{"compound": "vanadium molybdenum oxide VMo2O6", "space_group": "P42/mnm, No. 136", "method": "time-dependent r²SCAN", "main EELS peak energy (TDDFT) [eV]": 28.0}
{"compound": "barium molybdenum oxide Ba6Mo3O14", "space_group": "P3, No. 143", "method": "r²SCAN+U, with HSE06's ε∞", "wavenumber of the highest vibrational mode at the Brillouin zone center with TO–LO splitting [cm⁻¹]": 904}
{"compound": "MgHg2Se3", "space_group": "Imm2", "method": "HSE06", "computed E_gap [eV]": 1.0}
{"compound": "WC-type vanadium nitride (20-21) surface", "method": "r²SCAN", "surface energy [J/m²]": 3.2}